Calculated properties

PET-OMat-S (machine-learned potential) gives tetragonal CaCu₂SiP [I4mm] a shear modulus (Hill average) of 57.11 GPa, a Young's modulus (Hill average) of 142.0 GPa, an elastic constant C11 of 163.6 GPa, an elastic constant C12 of 36.72 GPa, an elastic constant C13 of 62.92 GPa and an elastic constant C33 of 181.7 GPa. PET-OMat-S (machine-learned potential) gives hexagonal Al₂LaZn₃ [P6/mmm] a shear modulus (Hill average) of 33.24 GPa, a Young's modulus (Hill average) of 85.95 GPa, an elastic constant C11 of 99.72 GPa, an elastic constant C12 of 56.08 GPa, an elastic constant C13 of 40.43 GPa and an elastic constant C33 of 154.8 GPa. PET-OMAD-S (machine-learned potential) predicts that tetragonal LaCoAl₆ [P4/mmm] has a shear modulus (Hill average) of 48.88 GPa, a Young's modulus (Hill average) of 122.7 GPa, an elastic constant C11 of 141.8 GPa, an elastic constant C12 of 52.48 GPa, an elastic constant C13 of 56.42 GPa and an elastic constant C33 of 137.7 GPa. GFN1-xTB (tight binding) predicts that cubic TiRh₇ [Fm-3m] has a shear modulus (Hill average) of 104.1 GPa, a Young's modulus (Hill average) of 262.1 GPa, an elastic constant C11 of 288.9 GPa, an elastic constant C12 of 127.7 GPa, an elastic constant C44 of 123.5 GPa and a Poisson's ratio (Hill average) of 0.259. When SiO2 (amorphous, silica glass) is measured, the shear modulus is 31.2 GPa and the Young's modulus is 69 GPa (fibre). PBEsol gives tetragonal SiO₂ [I4₁/amd] a shear modulus (Hill average) of 155.8 GPa, a Young's modulus (Hill average) of 383.2 GPa, an elastic constant C11 of 497.3 GPa, an elastic constant C12 of 114.2 GPa and an elastic constant C13 of 142.7 GPa. PBEsol gives monoclinic Ba₂CN₂Cl₂ [C2/m] a shear modulus (Hill average) of 12.61 GPa, a Young's modulus (Hill average) of 34.24 GPa, a Poisson's ratio (Hill average) of 0.358, a longitudinal speed of sound in a polycrystal of 3.866 km/s and a transverse speed of sound in a polycrystal of 1.818 km/s. PET-MAD-S 1.6 (machine-learned potential) gives rhombohedral Au₂PtZn₄ [R-3m] a shear modulus (Hill average) of 21.71 GPa, a Young's modulus (Hill average) of 60.75 GPa, an elastic constant C11 of 136.7 GPa, an elastic constant C12 of 104.5 GPa, an elastic constant C13 of 65.65 GPa and an elastic constant C33 of 160.3 GPa. SevenNet-l3i5 (machine-learned potential) predicts that orthorhombic LiTiNO [Pmmn] has a shear modulus (Hill average) of 81.93 GPa, a Young's modulus (Hill average) of 204.5 GPa, a Poisson's ratio (Hill average) of 0.248, a longitudinal speed of sound in a polycrystal of 8.046 km/s, a transverse speed of sound in a polycrystal of 4.656 km/s and an elastic Debye temperature of 731.2 K. PBEsol gives rhombohedral Ba₃P₂S₈ [R-3m] a shear modulus (Hill average) of 20.07 GPa, a Young's modulus (Hill average) of 51.99 GPa, an elastic constant C11 of 80.82 GPa, an elastic constant C12 of 35.17 GPa and an elastic constant C13 of 18.47 GPa. MACE-MPA-0 (machine-learned potential) predicts that cubic TaOs₂In [Fm-3m] has a shear modulus (Hill average) of 94.52 GPa, a Young's modulus (Hill average) of 253.7 GPa, an elastic constant C11 of 337.8 GPa, an elastic constant C12 of 232.6 GPa, an elastic constant C44 of 139.9 GPa and a Poisson's ratio (Hill average) of 0.342. PET-MAD-S 1.6 (machine-learned potential) predicts that SrRh2As2 [P3221] has a shear modulus (Hill average) of 32.17 GPa, a Young's modulus (Hill average) of 87.12 GPa, an elastic constant C11 of 134.1 GPa, an elastic constant C12 of 89.08 GPa, an elastic constant C13 of 72.00 GPa and an elastic constant C33 of 160.5 GPa. PET-OMAD-S (machine-learned potential) gives tetragonal ordered Mg₂.₅Cd₀.₅Zn₂Sn [I4/mmm] a shear modulus (Hill average) of 15.35 GPa, a Young's modulus (Hill average) of 41.96 GPa, a highest zone-centre vibration of the computed cell of 249.7 cm⁻¹, a Poisson's ratio (Hill average) of 0.367, a longitudinal speed of sound in a polycrystal of 3.718 km/s and a transverse speed of sound in a polycrystal of 1.705 km/s. MACE-MPA-0 (machine-learned potential) predicts that InAl2 [R-3m] has a shear modulus (Hill average) of 5.69 GPa, a Young's modulus (Hill average) of 16.33 GPa, an elastic constant C11 of 49.17 GPa, an elastic constant C12 of 41.49 GPa, an elastic constant C13 of 38.09 GPa and an elastic constant C33 of 51.37 GPa. PET-OMat-S (machine-learned potential) predicts that monoclinic TiPt₂Ge₃ [Pm] has a shear modulus (Hill average) of 36.38 GPa, a Young's modulus (Hill average) of 97.43 GPa, a Poisson's ratio (Hill average) of 0.339, a longitudinal speed of sound in a polycrystal of 3.781 km/s, a transverse speed of sound in a polycrystal of 1.865 km/s and an elastic Debye temperature of 240.8 K. PET-MAD-S 1.6 (machine-learned potential) gives orthorhombic HfNb₂ [Cmmm] a shear modulus (Hill average) of 24.96 GPa, a Young's modulus (Hill average) of 69.74 GPa, a Poisson's ratio (Hill average) of 0.397, a longitudinal speed of sound in a polycrystal of 3.759 km/s, a transverse speed of sound in a polycrystal of 1.552 km/s and an elastic Debye temperature of 194.4 K. GFN1-xTB (tight binding) predicts that orthorhombic ordered GaP₀.₈Sb₀.₂ [Imm2] has a shear modulus (Hill average) of 34.98 GPa, a Young's modulus (Hill average) of 89.21 GPa, a Poisson's ratio (Hill average) of 0.275, a Vickers hardness (empirical estimate) of 5.282 GPa, a longitudinal speed of sound in a polycrystal of 5.192 km/s and a transverse speed of sound in a polycrystal of 2.892 km/s. MACE-MPA-0 (machine-learned potential) gives triclinic Na₂CdSnSeS₃ [P1] a shear modulus (Hill average) of 8.46 GPa, a Young's modulus (Hill average) of 23.06 GPa, a highest zone-centre vibration of the computed cell of 317.7 cm⁻¹, an energy of mixing from Na2CdSnS4 and Na2CdSnSe4 in the I-4 structure of -0.232 meV/atom, a Poisson's ratio (Hill average) of 0.362 and a longitudinal speed of sound in a polycrystal of 3.455 km/s. vdW-DF2 gives trigonal LuTiSbO₆ [P312] a shear modulus (Hill average) of 73.66 GPa, a Young's modulus (Hill average) of 188.6 GPa, an elastic constant C11 of 271.7 GPa, an elastic constant C12 of 118.7 GPa and an elastic constant C13 of 92.55 GPa. PET-OMat-S (machine-learned potential) gives cubic TiRuNiAl [F-43m] a shear modulus (Hill average) of 52.77 GPa, a Young's modulus (Hill average) of 144.6 GPa, an elastic constant C11 of 210.9 GPa, an elastic constant C12 of 172.4 GPa, an elastic constant C44 of 100.7 GPa and a Poisson's ratio (Hill average) of 0.370. PET-MAD-S 1.6 (machine-learned potential) gives rhombohedral Ag₂CaSnCl₆ [R3] a shear modulus (Hill average) of 6.75 GPa, a Young's modulus (Hill average) of 18.98 GPa, an elastic constant C11 of 43.74 GPa, an elastic constant C12 of 31.24 GPa, an elastic constant C13 of 29.60 GPa and an elastic constant C33 of 38.01 GPa. EAM (force field) gives Fe2Pt3Ni [C2/m] a shear modulus (Hill average) of 54.40 GPa, a Young's modulus (Hill average) of 150.3 GPa, a Poisson's ratio (Hill average) of 0.382, a longitudinal speed of sound in a polycrystal of 4.162 km/s, a transverse speed of sound in a polycrystal of 1.822 km/s and an elastic Debye temperature of 262.1 K. PET-MAD-S 1.6 (machine-learned potential) predicts that orthorhombic Nb₃MoCN₂ [Imm2] has a shear modulus (Hill average) of 107.8 GPa, a Young's modulus (Hill average) of 282.2 GPa, a Poisson's ratio (Hill average) of 0.309, a longitudinal speed of sound in a polycrystal of 6.860 km/s, a transverse speed of sound in a polycrystal of 3.609 km/s and an elastic Debye temperature of 526.5 K. PET-OMat-S (machine-learned potential) predicts that Cu2Au2Ag [C2/c] has a shear modulus (Hill average) of 14.83 GPa, a Young's modulus (Hill average) of 42.80 GPa, a highest zone-centre vibration of the computed cell of 195.6 cm⁻¹, an energy of mixing from Au4Ag and Cu4Ag in the Immm structure of -26.08 meV/atom, a Poisson's ratio (Hill average) of 0.443 and a longitudinal speed of sound in a polycrystal of 3.293 km/s. PBEsol predicts that orthorhombic ordered GeS₀.₂₅Se₀.₅Te₀.₂₅ [Cmmm] has a shear modulus (Hill average) of 47.14 GPa, a Young's modulus (Hill average) of 113.7 GPa, a Poisson's ratio (Hill average) of 0.205, a longitudinal speed of sound in a polycrystal of 4.692 km/s, a transverse speed of sound in a polycrystal of 2.857 km/s and an elastic Debye temperature of 336.1 K.